DFT results

With r2SCAN, we obtain for Pb substituting for In (site 1 of 2) in CuIn2Se3Cl [P1] (1 in 10) a lattice constant a of 5.769 Å, a b lattice parameter of 5.891 Å, a c-axis lattice parameter of 7.084 Å, an avg. dopant–NN distance (4 neighbors) of 2.851 Å and a per-atom volume change ΔV/V<sub>0</sub> of 1.208 %.
With r2SCAN, we obtain for an Al dopant on a Ge site (site 1 of 3) in RhGe<sub>4</sub> [P3<sub>1</sub>21, No. 152] (1/24 substitution) a lattice constant a of 6.202 Å, a c-axis lattice parameter of 7.830 Å, an avg. dopant–NN distance (9 neighbors) of 2.714 Å and a per-atom volume change ΔV/V<sub>0</sub> of -0.245 %.